Computed values

formula; symmetry; system; method; result
ordered BiSbSe0.5Te0.5S2; -; 2D sheet; PET-OMAD-S (machine-learned potential); "maximum zone-centre vibrational frequency of the computational cell 262.7 1/cm; E_mix (reference: Bi2Sb2SeTe5 and Bi2Sb2SeS5 sheets of the same type) -6.723 meV atom⁻¹"
ordered Mg0.75Zn0.25O; No. 221; -; MACE-MPA-0 (machine-learned potential); "maximum zone-centre vibrational frequency of the computational cell 479.7 1/cm; formation energy referenced to the Fm-3m phases of ZnO and MgO -6.927 meV atom⁻¹"